Computed values

a-As$_{2}$Se$_{3}$, reaction As-As + HCl → As-Cl + H-As of one molecule with one As-As bond, at one 2.48 Å bond picked as typical, with the attacked As bonded to 2 Se and 1 As, and the leaving As to 2 Se and 1 As at angles of 97° and 102° to the bond, before the molecule comes by r2SCAN+rVV10 (remark: a learned potential made the glass) → Bader charge of the attacked As 0.33 e, Bader charge of the leaving As 0.36 e